Q: What does DFT-HSE06 give for a neutral Zn interstitial in Na2CaZn2O4 in C2/m (27-atom cell)?
A: The computed widest band gap in the vicinity of the Fermi level is 2.421 eV and the computed occupied-unoccupied gap is 2.421 eV.